Computed values

Calculations on Au5Cu4 in I4/mmm with SG4 yield an average DOS within approximately ±0.2 eV of the Fermi level of 0.269 states/eV per atom.
Calculations on AlBN2 in P-4m2 (-0.75% equibiaxial strain in (110)) with GGA-PBEsol yield a V/N of 8.0 Å^3/atom.